Calculated properties

ZrNiAl (P-62m), (10-11) surface, no spin
functional: r2SCAN
surface energy σ: 2.12 J m-2

TcCoIn (I4mm), (001) surface
functional: r2SCAN
surface energy σ: 1.42 J m-2

tetragonal Nb2V (#139), (001) slab
functional: r2SCAN
surface energy σ: 2.36 J m-2

Hf3Rh2C2 (P-3m1), (01-12) surface
functional: r2SCAN
surface energy σ: 1.58 J m-2